First-principles data

Q: What does r²SCAN+D3(BJ) give for Cl_S (next to 3 In) in rhombohedral ordered In₀.₅Ga₀.₅S₀.₅Se₀.₅ (R3m) (1 in 8)?
A: The substitution energy is 0.8 eV.

Q: What does SevenNet-l3i5 (machine-learned potential) give for Sr substituting for Rb in CsRbCl2 (P4/mmm) (under +2% of biaxial strain in the (001) plane, 1 in 8)?
A: The substitution energy is -1.5 eV.

Task: estimate the DFT (PBEsol) result for In substituting for Al in ScAlO3 (R3c) (1 in 8) (remark: doubtful).
Answer: substitution energy 4.4 eV

Q: What does DFT (r2SCAN) give for Ga_Si (site 2 of 2) in trigonal ZrSiC₂ (P3m1) (1 in 8)?
A: The substitution energy is 1.8 eV.